formula, space group, case, functional, calculated energy band gap [eV]
TiNi2Al5, #139, "(100)-oriented surface, film 9.8 angstroms in thickness", r²SCAN+rVV10, 0.00
Fr2SnI4, #139, "(100)-oriented surface, film 9.2 angstroms in thickness", DFT-HSE06, 1.79
AlSiO3, -, "film with its surfaces parallel to the (10-10) planes, film thickness ~8 Å, plane indexed on the ordered lattice, Se replacing the outermost O atoms", DFT-HSE06, 3.29
HfMoGe, #62, "(100)-oriented surface, film 3.5 angstroms in thickness", DFT-HSE06, 0.00